First-principles data

r2SCAN+rVV10 predicts that KGd3O2NI3 [C2/m] has a net magnetization of 0.00 μ_B/atom.

r2SCAN+D4 gives Bi2Te3 [P-3m1] a net magnetization of 0.00 μ_B/atom.

r2SCAN predicts that Hf4C3Bi2 [R-3m] has a net magnetization of 0.00 μ_B/atom.

rev-vdW-DF2 predicts that Bi2S3 [P63mc] has a net magnetization of 0.00 μ_B/atom.